First-principles data

Formula	Symmetry	Method	Magnetic moment per atom [μB/atom]
Ag3Sn3Se8	R-3m	r²SCAN+rVV10	0.05
UCuSb2	P21/m	DFT-r2SCAN	0.66
CrPuO3	Pnma	r²SCAN+U	0.00
SrGeVO5	C2/c	r²SCAN+U	0.00
Sr2VO4	P2_1/c	r²SCAN+U	0.00
La5In2Ge2	Cmce	DFT-r2SCAN	0.00
FeOsO4	I41md	r²SCAN+U	0.00
Ce2PO2	P-3m1	DFT-r2SCAN	0.00
Gd(NO3)3·6H2O	P-1	r²SCAN+rVV10	0.23
MgNi4Au	F-43m	DFT-r2SCAN	0.29
FeW(PO4)2	P2_1/m	r²SCAN+U	0.00
Rb6VCl8	Fm-3m	r²SCAN+U+rVV10	0.20
CuFeTeO6	P4_2nm	r²SCAN+U	0.33
V3Ru4Zn	Pmmm	DFT-r2SCAN	0.06
CrMnRhGe	F-43m	DFT-r2SCAN	0.39
NbMnCo4	F-43m	DFT-r2SCAN	1.55
Tl3CdNp2O9	P-3m1	DFT-r2SCAN	0.07
Sc4Si2N	I4/mmm	DFT-r2SCAN	0.10
Ba4CeIr3O12	C2/m	DFT-r2SCAN	0.04
Pu2Br3Cl	C2/m	r²SCAN+U	2.00
Mn2Ni5Ge	Pbam	DFT-r2SCAN	1.28
MnSbTe	P3m1	r²SCAN+rVV10	0.00
LiCuMnCl6	P42nm	r²SCAN+U	0.00
U3TiSb5	P6_3/mcm	r²SCAN+rVV10	0.91
ordered Ba0.5Sr0.5CaIn	P-3m1	DFT-r2SCAN	0.26
Na2Mn(PO4)F	P2_1/c	r²SCAN+U	0.00
Li2MnSiS4	I-4	DFT-r2SCAN	0.00
Ba6AuIn2	P2_1/c	DFT-r2SCAN	0.12
ABW-type CsCoPO4	P2_1/c	r²SCAN+U	0.11
K2CrSnF6	C2/m	r²SCAN+U	0.00
ScTiIrO6	P-31c	DFT-r2SCAN	0.00
RbLiNpBr6	P-31c	r²SCAN+rVV10	0.00